Calculated properties

crystal & system & method & remark & length of the new O-Ti bond in the product [Å] \\
\hline
amorphous TiO2 with 4.1 OH per nm² & reaction C4H10O3P* + H2O → BuPO3H2 + OH* at a full inhibitor layer of butylphosphonic acid (bound by BuPO3H2 + OH* → PC4H10O3* + H2O; 3.4 per nm²), 1.46 nm² cell & r²SCAN+rVV10 & one patch of a glass that a learned potential made & 1.89 \\